Formula, Method, Minimum atom–atom distance between film and substrate [Å], Interface dipole Δ [eV]
"P63/mmc Hf(0001) on Pmc21 AlInN2(110) [wurtzite (10-10)], fit 2", r2SCAN+rVV10, 2.04, 0.700
ZrIr3(110) [Pm-3m] on top of Ba3As14(010) [P21/c], r2SCAN+rVV10, 2.32, -0.0882
Nb3Te(100) [Pm-3n] on top of Sr2Sn(100) [Pnma], r2SCAN+rVV10, 2.90, 1.58
ditantalum nitride (11-2-1) [P-31m] on top of gallium antimonide (110) [F-43m], r2SCAN+rVV10, 2.64, -0.0387
Pm-3m LuPd(100) on F-43m BN(110), r2SCAN+rVV10, 2.19, -1.10
carbon(0001) [P63/mmc] on top of tungsten diselenide (0001) [P63/mmc], r2SCAN+rVV10, 3.56, -0.222
BaPd(111) [Cmcm] on top of RuAl2(101) [Fddd], r2SCAN+rVV10, 2.48, -2.13
I4/mmm Y2BiO2(001) on R-3c CaCO3(10-14), r2SCAN+rVV10, 2.36, 2.10